First-principles data

Formula & Symmetry & Case & Method & Remark & Voronoi spin population of the atom [electrons] & Site-projected net spin of s character (PAW sphere) [electrons] & d-orbital spin population in the atom's PAW sphere [electrons] \\
\hline
monoclinic hafnium(IV) oxide & P2$_{1}$/c, #14 & Cu$_{i}$-Zr$_{Hf}$ associate, charge 0, spin 1/2, about C1 symmetry, nucleus: Hf with 7 O at 2.04 to 2.25 Å, 3.41 Å from the atom with the most spin & HSE & this charge is never the stable one & 0.011 & 0.001 & 0.010 \\